Computed values

Crystal & Symmetry & Method & Remark & Result \\
\hline
hexagonal sodium phosphide (0001)/silica(101) (P4$_{1}$2$_{1}$2) & - & r2SCAN+rVV10 & - & shortest nearest-neighbour distance across the interface 2.17 Å; interface dipole -4.61 eV \\
In$_{2}$AsP(110)/gold interface & - & r²SCAN & - & interfacial energy per unit area (γ$_{int}$) 0.502 J/m² \\
AlGaSb$_{2}$(001)/magnesium interface & - & r2SCAN with HSE06 band edges & this method failed a lab check: a barrier's change between two contacts on one III–V crystal; this method failed a lab check: a barrier's change between two nitrides or other such compounds on Si or Ge & n-type SBH 0.299 eV; p-type SBH 0.549 eV \\
orthorhombic indium monosulfide (100) covered by orthorhombic perovskite yttrium scandate (100) & - & r2SCAN+rVV10 with HSE06 band edges & - & hole barrier from the film into the substrate -1.06 eV; electron barrier from the substrate into the film 3.36 eV \\
P4/nmm BiOI(001) on P21/c TaON(111) & - & r2SCAN+rVV10 & - & work of separation W$_{sep}$ 0.302 J/m²; shortest nearest-neighbour distance across the interface 3.22 Å; interface dipole -0.325 eV \\
P63/mmc Sr(0001) on P21/c Ba2TiO4(001) & - & r2SCAN+rVV10 with HSE06 band edges & this method failed a lab check: a barrier's change between two metals on one substrate & n-type SBH 1.03 eV; p-type SBH 4.73 eV \\
P42/mnm V8N(100) on Fm-3m Cu(100), fit 4 & - & r2SCAN+rVV10 & - & work of separation W$_{sep}$ 4.49 J/m²; shortest nearest-neighbour distance across the interface 2.41 Å; contact potential difference Φ(film) − Φ(substrate) 0.291 eV \\
tetragonal lanthanum oxyfluoride (101) covered by trigonal CaCd$_{2}$Sb$_{2}$(0001) & - & r2SCAN+rVV10 with HSE06 band edges & - & hole barrier from the film into the substrate 3.55 eV; electron barrier from the substrate into the film -2.27 eV \\
Fm-3m Cu(111) on F-43m CdSe(111)A, fit 3 & - & r2SCAN+rVV10 & this method failed a lab check: work of separation & work of separation W$_{sep}$ 1.16 J/m² \\
F-43m ZnS(110) on Pnma GdGaO3(100) & - & r2SCAN+rVV10 with HSE06 band edges & 4f levels left out & hole barrier from the film into the substrate 2.21 eV; electron barrier from the substrate into the film -0.206 eV \\
cubic silver molybdate (110) covered by cubic boron arsenide (110) & - & r2SCAN+rVV10 with HSE06 band edges & - & hole barrier from the film into the substrate 2.02 eV; electron barrier from the substrate into the film 0.283 eV \\
tetragonal barium titanate (110) covered by orthorhombic cadmium diphosphide (100) & - & r2SCAN+rVV10 with HSE06 band edges & - & hole barrier from the film into the substrate 2.42 eV; electron barrier from the substrate into the film 1.25 eV \\
phosphorene/MoSi$_{2}$N$_{4}$ van der Waals heterostructure & - & r2SCAN+rVV10 & - & E$_{bind}$ 19.1 meV Å⁻²; interface spacing 3.46 Å; interface dipole 0.158 eV \\
P2/c YTaO4(001) on P63mc ZnO(11-20) & - & r2SCAN+rVV10 & - & work of separation W$_{sep}$ 2.05 J/m²; shortest nearest-neighbour distance across the interface 1.93 Å; interface dipole 1.04 eV \\
a-Si$_{0.8}$B$_{0.2}$O$_{1.63}$N$_{0.18}$ in contact with gallium nitride & - & r²SCAN & a learned potential made the glass & density ρ of the insulating film 2.25 g cm⁻³; ε$_{inf}$ (insulator) 2.28 \\
cubic lead selenide (100)/monoclinic Ga$_{4}$GeO$_{8}$(001), lattice match 3 & - & r2SCAN+rVV10 & - & work of separation W$_{sep}$ 0.621 J/m²; shortest nearest-neighbour distance across the interface 2.39 Å; interface dipole -0.987 eV \\
orthorhombic dicalcium silicate (100) covered by cubic gallium arsenide (110) & - & r2SCAN+rVV10 with HSE06 band edges & - & hole barrier from the film into the substrate 2.03 eV; electron barrier from the substrate into the film -2.60 eV \\
NaCl-type terbium arsenide (100)/tetragonal SrNb$_{4}$O$_{6}$(001) & - & r2SCAN+rVV10 & - & work of separation W$_{sep}$ 1.78 J/m²; shortest nearest-neighbour distance across the interface 2.37 Å; contact potential difference Φ(film) − Φ(substrate) 2.45 eV \\
Li1 Np1 Sb2 & P4/nmm, tetragonal & r²SCAN & - & film strain on (001) diamond for the best lattice match with symmetry preserved 17.1 %; minimum coincidence cell area on a diamond(001) substrate for lattice mismatch up to 2% 165 Å²; epitaxial strain on diamond (001) (best simple symmetry-preserving lattice match) 17.1 %; misfit strain for the best simple match to diamond(001) 17.1 % \\
Cd2TeSe & P-4m2 & r2SCAN+rVV10 & - & largest principal effective mass of holes 0.70 m₀; splitting between the top two valence bands at the VBM 0.00 eV; closest approach in energy of the top valence band to the next lower band around the VBM 0.00 eV; splitting between the spin-up and spin-down valence band maxima 0.00 eV \\
hexagonal Ti$_{2}$AlC(0001)/hexagonal tungsten carbide (10$\bar{1}$1), lattice match 2 & - & r2SCAN+rVV10 & - & work of separation W$_{sep}$ 4.85 J/m²; shortest nearest-neighbour distance across the interface 2.30 Å; contact potential difference Φ(film) − Φ(substrate) 0.499 eV \\
tetragonal tin(100)/monoclinic Cu$_{2}$SiS$_{3}$(010) Schottky contact & - & r2SCAN+rVV10 with HSE06 band edges & this method failed a lab check: a barrier's change between two metals on one substrate & n-type SBH 1.58 eV; p-type SBH 0.925 eV \\
F-43m GaAs(110) on I41/amd TiO2(112) & - & r2SCAN+rVV10 with HSE06 band edges & - & hole barrier from the film into the substrate 3.35 eV; electron barrier from the substrate into the film 1.06 eV \\
tetragonal germanium dioxide (110) covered by cubic MgRh$_{2}$O$_{4}$(110), lattice match 2 & - & r2SCAN+rVV10 with HSE06 band edges & - & hole barrier from the film into the substrate 1.31 eV; electron barrier from the substrate into the film 0.682 eV \\
hexagonal Ba$_{4}$Ta$_{2}$O$_{9}$(0001)/hexagonal molybdenum ditelluride (0001) & - & r2SCAN+rVV10 & - & work of separation W$_{sep}$ 0.226 J/m²; shortest nearest-neighbour distance across the interface 3.62 Å; interface dipole -0.601 eV \\
Hf1 N1 Zr2 & Cmc2$_{1}$, orthorhombic & r²SCAN & - & magnetic moment 0.00 μB per atom \\
Co6 Ga1 Mn5 & Cmmm, orthorhombic & r²SCAN & - & K$_{0}$ 202 GPa \\
monolayer SnO on Ti(0001) & - & r2SCAN+rVV10 & the sheet didn't stay whole & unrelaxed interfacial cleavage energy 1.84 J/m²; interfacial separation d$_{int}$ 2.49 Å; WF of the contact 4.58 eV; change in E$_{vac}$ after adding the 2D layer -0.740 eV \\
hexagonal magnesium(10$\bar{1}$0)/cubic lanthanum(100) & - & r2SCAN+rVV10 & - & work of separation W$_{sep}$ 1.44 J/m²; shortest nearest-neighbour distance across the interface 3.27 Å; contact potential difference Φ(film) − Φ(substrate) 0.782 eV \\
Ni$_{3}$Ir gate electrode on a-HfO$_{2}$ & - & r²SCAN & a learned potential made the glass & vacuum WF of the gate electrode with the dielectric removed 4.42 eV; work of separation with slabs frozen at the interface geometry 1.98 J/m² \\
hexagonal zirconium(10$\bar{1}$0)/orthorhombic yttrium chromite (110) & - & r2SCAN+rVV10 & - & shortest nearest-neighbour distance across the interface 2.08 Å; interface dipole 0.308 eV \\
cubic boron arsenide (110)/orthorhombic perovskite yttrium scandate (001) & - & r2SCAN+rVV10 & - & work of separation W$_{sep}$ 2.16 J/m²; shortest nearest-neighbour distance across the interface 1.43 Å; interface dipole 3.44 eV \\